Calculations on the (110) surface of K2NiO2 in I4/mmm (5.5 Å film) with HISS yield a net spin moment of 0.40 Bohr magnetons per atom.